compound, case, theory, result
gas-phase reaction AlMe2(OMe) → AlMe2 + OMe, -, PBE0-D3(BJ), Al-O distance to the leaving ligand in the reactant 1.696 Å; total Wiberg-Mayer bond order to the leaving ligand 0.81; relaxed force constant of the bond that breaks 389 N/m; Bader charge on the leaving ligand in the reactant -0.85 e; electronic dissociation energy to unrelaxed fragments 480 kJ/mol
gas-phase reaction AlCl2(acac) → AlCl2 + acac, acac: acetylacetonato, PBE0-D3(BJ), Al-O distance to the leaving ligand in the reactant 1.798 Å; total Wiberg-Mayer bond order to the leaving ligand 0.98; Bader charge on the leaving ligand in the reactant -0.84 e; electronic dissociation energy to unrelaxed fragments 645 kJ/mol
gas-phase reaction AlMe3(OMe2) → AlMe3 + Me2O, -, PBE0-D3(BJ), Al-O distance to the leaving ligand in the reactant 2.023 Å; total Wiberg-Mayer bond order to the leaving ligand 0.33; relaxed force constant of the bond that breaks 81 N/m; Bader charge on the leaving ligand in the reactant -0.01 e; electronic dissociation energy to unrelaxed fragments 106 kJ/mol
gas-phase reaction AlH3(OH2) → AlH3 + H2O, -, PBE0-D3(BJ), Al-O distance to the leaving ligand in the reactant 2.033 Å; total Wiberg-Mayer bond order to the leaving ligand 0.33; relaxed force constant of the bond that breaks 82 N/m; Bader charge on the leaving ligand in the reactant 0.00 e; electronic dissociation energy to unrelaxed fragments 99 kJ/mol
gas-phase reaction Al(dmae)3 → Al(dmae)2 + dmae, dmae: 2-dimethylaminoethoxo, PBE0-D3(BJ), Al-O distance to the leaving ligand in the reactant 1.744 Å; Al-N distance to the leaving ligand in the reactant 4.210 Å; total Wiberg-Mayer bond order to the leaving ligand 0.63; relaxed force constant of the bond that breaks 301 N/m; Bader charge on the leaving ligand in the reactant -0.85 e; electronic dissociation energy to unrelaxed fragments 524 kJ/mol
the gas-phase reaction AlCl(OH)2 → AlCl(OH) + OH, -, PBE0-D3(BJ), Al-O distance to the leaving ligand in the reactant 1.683 Å; total Wiberg-Mayer bond order to the leaving ligand 0.80; relaxed force constant of the bond that breaks 421 N/m; Bader charge on the leaving ligand in the reactant -0.84 e; electronic dissociation energy to unrelaxed fragments 521 kJ/mol
gas-phase reaction Al(OAc)3 → Al(OAc)2 + OAc, -, PBE0-D3(BJ), Al-O distance to the leaving ligand in the reactant 1.918 Å; total Wiberg-Mayer bond order to the leaving ligand 0.76; Bader charge on the leaving ligand in the reactant -0.85 e; electronic dissociation energy to unrelaxed fragments 580 kJ/mol